{"compound": "InZr2N (11-20) surface", "space_group": "R-3m, no. 166", "system": "t_film = 4.9 Å", "method": "r2SCAN+SOC", "remark": "doubtful: it includes the strain energy of another functional's geometry", "surface energy per unit area [J/m^2]": 1.64}
{"compound": "zinc-blende cadmium selenide", "space_group": "F-43m, no. 216", "method": "r²SCAN", "formation energy [eV atom⁻¹]": -0.75, "experiment": "CdSe (α, P63mc): formation enthalpy -142.3 kJ/mol (298.15 K, third law evaluation, transpiration vapour pressure)"}
{"compound": "Al3NiMn2", "space_group": "P4/mmm, no. 123", "method": "WC", "average DOS within approximately ±0.2 eV of the Fermi level [states/eV per atom]": 0.524, "near-E_F spin polarization [%]": -20.11, "maximum site-projected spin moment [μ_B]": 2.536}
{"compound": "Zn7Ir3", "space_group": "P-1, no. 2", "system": "Al incorporated on the Zn sublattice (Al_Zn) (site 4 of 4), 1 out of 21", "method": "r2SCAN+rVV10", "average DOS within approximately ±0.4 eV of the Fermi level [states/eV per atom]": 0.305}
{"compound": "KNa2P", "space_group": "Pmmn", "system": "(100) surface, 14.7 Å film", "method": "LDA", "remark": "doubtful: it includes the strain energy of another functional's geometry", "surface energy per unit area [J/m^2]": 0.50}
{"compound": "B8P2As2BiSb3", "space_group": "Pm, no. 6", "method": "HSE", "ΔE_mix vs. R3m B4PAsSb2 and R3m B4PAsBi2 [meV/atom]": 1.183}
{"compound": "Sb2S2Te", "space_group": "R3m, no. 160", "system": "ultrathin sheet, 1L nanosheet", "method": "PBEsol+D3(BJ)-ATM", "harmonic mean of the directional hole effective masses [m₀]": 0.471}
{"compound": "TiV2Ta3Ge3", "space_group": "Amm2", "method": "optPBE-vdW", "magnetization M [μB per atom]": 0.27}
{"compound": "In2Ag3La", "space_group": "P63/mmc, no. 194", "method": "GGA-PBEsol", "average DOS within approximately ±0.4 eV of the Fermi level [states/eV per atom]": 0.387}
{"compound": "Sn7In2 (10-10) surface", "space_group": "P-31m, no. 162", "system": "t_film = 9.8 Å", "method": "HSE", "calculated band gap [eV]": 0.00}
{"compound": "IrV2Ti", "space_group": "F-43m, no. 216", "method": "PET-OMat-S (machine-learned potential)", "compression modulus [GPa]": 202}
{"compound": "Be2SeTe (110) surface", "space_group": "I-42d, no. 122", "system": "t_film = 7.6 Å", "method": "PBEsol+D3", "remark": "doubtful: it includes the strain energy of another functional's geometry", "surface energy per unit area [J/m^2]": 0.73}